Calculated properties

* bare TiN(100) surface versus an amorphous SiO2 surface with 4.1 OH per nm², initial uptake of bis(cyclopentadienyl)ruthenium after the inhibitor trimethoxy(propyl)silane (100 Pa; a layer with a one-molecule gap in each cell wherever it stays), precursor at 10 Pa: transition-state theory on optB88-vdW//r2SCAN+rVV10 (no better than guessing on published processes) (remark: r2SCAN+rVV10 missed its lab check on sticking probabilities; first steps on ideal surfaces, not a film's selectivity; one patch of a glass that a learned potential made; the slab has a lower form; this approach missed its lab check on selectivity; uptake on TiN(100) may be too high) orders of magnitude in uptake-rate ratio, TiN(100) over SiO2, at 150 °C 14.0